Crystal  Case  Method  Remark  Result
amorphous InGaZnO4 of low density (4.75 g/cm³)  O atom (bonded to 1 In and 2 Ga; 3.10 Å from the defect) at interstitial H (charge +1; as a hydroxyl; nearest metals Ga at 2.4 Å, In at 2.7 Å, Ga at 3.3 Å, Zn at 3.5 Å and Ga at 3.7 Å)  DFT (r2SCAN)  such values missed their lab check; a learned potential made the glass  quadrupole coupling C_Q of ¹⁷O 3.75 MHz; field-gradient asymmetry η 0.68
gas-phase reaction TiCl3(StBu) → TiCl3(SH) + Me2C=CH2  -  ωB97M-V  -  magnitude of the transition state's imaginary frequency 114 cm-1; C-H distance in the transition state (breaking bond) 1.157 Å; S-C distance in the transition state (breaking bond) 3.394 Å; S-H distance in the transition state (forming bond) 2.325 Å
Ta(NH₂)(HI)I₂* dissociation into Ta(NH₂)I₂* + HI* on the nitrogen-terminated (10-11) surface of ε-TaN  -  harmonic transition-state theory on optB88-vdW//rev-vdW-DF2  the same calculation in rev-vdW-DF2 missed its lab check on barriers; the saddle is mainly another motion than the bond's breaking; further bonds break past the saddle  log10 of the forward rate constant in s⁻¹ (200 °C) 12.2; log10 of the forward rate constant in s⁻¹ (300 °C) 12.3; log10 of the forward rate constant in s⁻¹ (400 °C) 12.4; log10 of the backward rate constant in s⁻¹ (300 °C, per site at unit coverages) 6.5
bixbyite indium(III) oxide  point defect Tc_In, ground-state configuration in each charge state  hybrid DFT (HSE06)  an unsure charge correction; not checked against measurements  relaxation volume (charge +3, Fermi level at the valence band top) 1.2 Å³; relaxation volume (charge +3, Fermi level at the conduction band bottom) 19.1 Å³
O_i in a-Ga₂O₃  site that forms a peroxide in charge state 0, with O–Ga bond lengths of 2.07 and 2.08 Å for one O and 1.92 and 1.96 Å for the other, EF at the CBM, referenced to ½O₂  DFT (r2SCAN)  a learned potential made the glass; not checked against measurements, and a related check on crystals missed; a single hole may be bound too weakly; one site in one model  formation energy (charge -1) -0.37 eV
the aqueous equilibrium [Ru(HO2)(OH)3(H2O)2] + H2O2 ⇌ [Ru(HO2)2(OH)2(H2O)2] + H2O  ligand, in any protonation state: peroxide  r2SCAN-D4/SMD//B3LYP-D4 with 12 explicit outer waters  not checked against measurements, and ωB97M-V/SMD's mean absolute error on binding constants is 1.8 log units  log10 of the equilibrium constant at 25 °C 7.9
N2 adsorbed on Ru(10-15)  -  optB88-vdW//rev-vdW-DF2  the same calculation in rev-vdW-DF2 missed its lab check on binding energies  harmonic free energy of adsorption at 10 Pa (200 °C) 0.30 eV; harmonic free energy of adsorption at 10 Pa (300 °C) 0.56 eV; harmonic free energy of adsorption at 10 Pa (400 °C) 0.81 eV
substitutional Br at the Mo site 1.5 Å below the Si-terminated Mo₃Si(110) surface  Br displaced from the lattice site after relaxation  RPBE on rescaled rev-vdW-DF2 geometries  the same calculation in rev-vdW-DF2 missed its lab check on pure metals; metastable, as the impurity lies lower away from the site  substitution energy (Br taken from gaseous HBr minus ½ H2, Mo returned to solid Mo) 2.39 eV; segregation energy (from the like site 4.1 Å deep, negative if this site is favored) -2.82 eV